With r2SCAN ΔSCF on r2SCAN+rVV10 geometries, we obtain for a surface O atom (bonded to 5 Al; 2.2 Å below the adsorbate-free surface's top heavy atom; one of 2 alike) beside reacted HCOOH (split into CHO2 (on Al) and H (on O)) on bare α-Al2O3 (0001) substrate (coverage 0.73 per nm²) (remark: other products may be lower) a core-level O 1s binding energy (from the vacuum level of the adsorbate-free surface, calibrated to one measured line) of 535.68 eV, a core-level O 1s binding-energy shift (relative to the substrate's own line) of 0.35 eV, an initial-state part of the O 1s shift (relative to the substrate's own line) of 0.37 eV and a final-state (screening) part of the O 1s shift (relative to the substrate's own line) of -0.02 eV.
Calculations on a surface O atom (bonded to H and Si, and to Mg of the adsorbate; level with the adsorbate-free surface's top heavy atom) beside the adsorbed product of the step O-H* + MgCp2 → O-Mg(C5H5)* + CpH on hydroxylated α-cristobalite SiO2(101) (single silanols, 4.9 OH/nm²) (coverage 0.61 per nm²) with HSE06 ΔSCF on r2SCAN+rVV10 geometries (remark: its lab check passed, but had no case like this; the product may have lower forms) yield a core-level O 1s binding energy (from the vacuum level of the adsorbate-free surface, calibrated to one measured line) of 539.68 eV and a core-level O 1s binding-energy shift (relative to the substrate's own line) of 1.73 eV.
With HSE06 ΔSCF on r2SCAN+rVV10 geometries, we obtain for a surface O atom (bonded to 2 H and Hf; donating an H bond to O; 0.1 Å above the adsorbate-free surface's top heavy atom) beside reacted ZrCl4 (split into Cl3Zr (on Hf and O) and Cl (on Hf)) on hydroxylated monoclinic HfO2(-111) surface (2.3 terminal OH/nm², 2.3 bridging OH/nm²) (coverage 0.76 per nm²) (remark: its lab check passed, but had no case like this; other products may be lower) a core-level O 1s binding energy (from the vacuum level of the adsorbate-free surface, calibrated to one measured line) of 538.76 eV and a core-level O 1s binding-energy shift (relative to the substrate's own line) of 3.57 eV.